r2SCAN meta-GGA predicts that ilmenite-type ZnTiO3 has a Fröhlich coupling constant α_h of 2.5 and a Fröhlich coupling constant α_e of 4.0.

r2SCAN meta-GGA gives O2 Zn1 (Pa-3) a Fröhlich coupling constant α_h of 3.0 and a Fröhlich coupling constant α_e of 3.6.

r2SCAN meta-GGA predicts that Bi2O2Se (I4/mmm) has a Fröhlich coupling constant α_h of 1.9 and a Fröhlich coupling constant α_e of 0.85.

r2SCAN meta-GGA predicts that Mn1 P4 (Cc) has a Fröhlich coupling constant α_h of 0.28 and a Fröhlich coupling constant α_e of 0.35.

r2SCAN meta-GGA predicts that Cs1 Cu1 Se4 Sm2 (Cmcm) has a Fröhlich coupling constant α_h of 1.7 and a Fröhlich coupling constant α_e of 1.7.

r2SCAN meta-GGA gives ordered MgSe0.5S0.5 (R-3m) a Fröhlich coupling constant α_h of 2.1 and a Fröhlich coupling constant α_e of 1.3.

r2SCAN meta-GGA predicts that Ba1 N8 Si6 (Imm2) has a Fröhlich coupling constant α_h of 3.1 and a Fröhlich coupling constant α_e of 2.4.

r2SCAN meta-GGA gives chalcopyrite ZnGeAs2 a Fröhlich coupling constant α_h of 0.073 and a Fröhlich coupling constant α_e of 0.032.

r2SCAN meta-GGA predicts that wurtzite-stannite Cu2CdGeS4 has a Fröhlich coupling constant α_h of 0.60 and a Fröhlich coupling constant α_e of 0.26.

r2SCAN meta-GGA gives Hg2 I1 Na1 O2 (P6222) a Fröhlich coupling constant α_h of 4.0 and a Fröhlich coupling constant α_e of 1.9.

r2SCAN meta-GGA gives Mg6TiO8 (Fm-3m) a Fröhlich coupling constant α_h of 6.5 and a Fröhlich coupling constant α_e of 5.8.

r2SCAN meta-GGA gives ordered W0.75Mo0.25Se2 (P-6m2) a Fröhlich coupling constant α_h of 0.023 and a Fröhlich coupling constant α_e of 0.018.

r2SCAN meta-GGA predicts that 2H-WS2 (P63/mmc) has a Fröhlich coupling constant α_h of 0.0027 and a Fröhlich coupling constant α_e of 0.0024.

r2SCAN meta-GGA gives Ag1 Cu3 In4 Te8 (P1) a Fröhlich coupling constant α_h of 0.25 and a Fröhlich coupling constant α_e of 0.089.

r2SCAN meta-GGA predicts that O7 Pb1 Ti3 (P21/m) has a Fröhlich coupling constant α_h of 3.8.

r2SCAN meta-GGA gives InAl3Sb4 (P-43m) a Fröhlich coupling constant α_h of 0.15 and a Fröhlich coupling constant α_e of 0.12.